First-principles data

With DFT-r2SCAN, we obtain for TaPO in P21/c an average P-site bond length (4 nearest neighbors) of 2.575 Å.
With DFT-PBE, we obtain for InGa3P4 in Pm, no. 6 an average P-site bond length (4 nearest neighbors) of 2.435 Å.